First-principles data

crystal, space group, functional, result
ordered MoGe0.4Si0.6, "P4/mmm, tetragonal", HSE06, DOS near EF (about ±0.2 eV) 0.821 states/eV per atom
PbSn2Si, "I-42d, tetragonal", SevenNet-l3i5 (machine-learned potential), formation energy 0.2 eV atom⁻¹